DFT results

fragmentation of adsorbed CH3NCH into CH3N and CH adspecies on Al-terminated RuAl(100) / r²SCAN+rVV10//rev-vdW-DF2 (remark: the same calculation in rev-vdW-DF2 missed its lab check) / activation energy from the adsorbed reactant: 1.51 eV